Computed values

Formula; Symmetry; Functional; Remark; Mean magnitude of the group velocity on the Fermi surface [10⁵ m/s]
AgAl3; Pmmm; MS2; doubtful; 11.68